When defect-pyrochlore RbTaO3 (stress-free, space group Fd-3m) is calculated with r2SCAN+rVV10 (remark: not checked against measurements; the defect-pyrochlore cell's phonons weren't tested), the mean bond length of Rb is 2.766 Å, the effective coordination number of Rb is 6, the mean bond length of Ta is 1.992 Å and the effective coordination number of Ta is 6.